Computed values

We ran r²SCAN on neutral Te on the Pb site (Te_Pb) (site 1 of 4) in CdPb4Se2Te3 (Cm, no. 8) (30-atom cell, from the pure elements) and found that its formation energy is 2.0 eV.

We ran r²SCAN+SOC on a neutral C monovacancy (V_C) in CGe5Si2 (Cm, no. 8) (32-atom cell, from the pure elements) (remark: doubtful: it includes the strain energy of another functional's geometry) and found that its formation energy is -0.5 eV.

When neutral Cu on the Si site (Cu_Si) (next to 6 Cu, 2 Hf and 1 Ti) in Cu4Hf2Si4Ti (C2/m, no. 12) (33-atom cell, from the pure elements) is calculated with PET-OMat-S (machine-learned potential), the formation energy is 1.0 eV.

We ran PET-OMAD-S (machine-learned potential) on a neutral Ru monovacancy (V_Ru) (site 2 of 7) in Nb2Ru7Ta2Ti3 (Pm, no. 6) (28-atom cell, from the pure elements) and found that its formation energy is 2.0 eV.

When a neutral Nb monovacancy (V_Nb) in LuN2Nb (P63/mmc, no. 194) (32-atom cell, from the pure elements) is calculated with PET-MAD-S 1.6 (machine-learned potential), the formation energy is 4.8 eV.

When a neutral Se-on-Pb antisite in HPbSeBr (C2/m) (24-atom cell, from the pure elements) is calculated with r²SCAN (remark: doubtful: it includes the strain energy of another functional's geometry), the formation energy is 1.9 eV.

When a neutral Zn vacancy in Ca2LaZn2Ga2 (R-3m) (28-atom cell, from the pure elements) is calculated with r²SCAN, the formation energy is 1.4 eV.

When neutral Ni on the Ta site (Ni_Ta) in Co2NiTa (P4/mmm, no. 123) (32-atom cell, from the pure elements) is calculated with BEEF-vdW (remark: doubtful: it includes the strain energy of another functional's geometry), the formation energy is 1.8 eV.

We ran PET-OMAD-S (machine-learned potential) on a neutral Zn monovacancy (V_Zn) (site 3 of 3) in NbZn5Zr4 (P4/mmm, no. 123) (40-atom cell, from the pure elements) and found that its formation energy is 1.7 eV.

We ran MACE-MPA-0 (machine-learned potential) on neutral Ge on the Si site (Ge_Si) in GeMoSi (P4/nmm, no. 129) (24-atom cell, from the pure elements) and found that its formation energy is 0.7 eV.

When a neutral As vacancy (4-fold site) in NaBe4As3 (P4/mmm) (64-atom cell, from the pure elements) is calculated with BEEF-vdW (remark: doubtful: it includes the strain energy of another functional's geometry), the formation energy is 2.7 eV.

When a neutral Cs monovacancy (V_Cs) in CsLuTe2 (R-3m, no. 166) (28-atom cell, from the pure elements) is calculated with HSE06 (remark: doubtful: it includes the strain energy of another functional's geometry), the formation energy is 2.5 eV.

When neutral Ta on the W site (Ta_W) (site 2 of 2) in Se8TaW3 (Imm2, no. 44) (24-atom cell, from the pure elements) is calculated with SOGGA (remark: doubtful: it includes the strain energy of another functional's geometry), the formation energy is -0.7 eV.

When a neutral As vacancy (site 4 of 4) in Al3As2Sb (Pm) (48-atom cell, from the pure elements) is calculated with HSE06 (remark: doubtful: it includes the strain energy of another functional's geometry), the formation energy is 4.4 eV.

We ran PBEsol on a neutral F monovacancy (V_F) (site 2 of 2) in AgF6PdRb2 (I4/mmm, no. 139) (30-atom cell, from the pure elements) and found that its formation energy is 2.7 eV.

We ran PBEsol+D3(BJ) on a neutral Ba monovacancy (V_Ba) in BBaNaO3 (C2/m, no. 12) (48-atom cell, from the pure elements) (remark: doubtful: it includes the strain energy of another functional's geometry) and found that its formation energy is 9.0 eV.

When a neutral C monovacancy (V_C) (site 2 of 2) in C2Ge3 (Imm2, no. 44) (30-atom cell, Ge-rich) is calculated with r²SCAN, the formation energy is 3.0 eV.

When a neutral S monovacancy (V_S) in S2Sr (C2/c, no. 15) (24-atom cell, Sr-rich) is calculated with PET-OMat-S+D3(BJ) (machine-learned potential), the formation energy is -1.3 eV.

We ran GAM on a neutral H interstitial defect (H_i) in Cd2Mg3S6Zn (P3m1, no. 156) (48-atom cell, from the pure elements) (remark: doubtful: it includes the strain energy of another functional's geometry) and found that its formation energy is 2.4 eV.

When a neutral Zr monovacancy (V_Zr) (site 3 of 3) in HfN3Zr2 (P-6m2, no. 187) (48-atom cell, from the pure elements) is calculated with r²SCAN+SOC (remark: doubtful: it includes the strain energy of another functional's geometry), the formation energy is 4.0 eV.

When a neutral Ag monovacancy (V_Ag) in Ag2AuInSc4 (R-3m, no. 166) (32-atom cell, from the pure elements) is calculated with r²SCAN+SOC (remark: doubtful: it includes the strain energy of another functional's geometry), the formation energy is 1.1 eV.

We ran MACE-MPA-0+D3(BJ) (machine-learned potential) on a neutral Ti interstitial in Rb2LiTiCl6 (P-3m1) (30-atom cell, from the pure elements) and found that its formation energy is 1.7 eV.

We ran r²SCAN+D3(BJ)-ATM on a neutral Ga monovacancy (V_Ga) in GaMo6Pt (Pm-3, no. 200) (32-atom cell, from the pure elements) and found that its formation energy is 3.9 eV.

When a neutral Li interstitial in V2SnO6 (P-31m) (27-atom cell, from the pure elements) is calculated with WC (remark: doubtful: it includes the strain energy of another functional's geometry), the formation energy is -1.2 eV.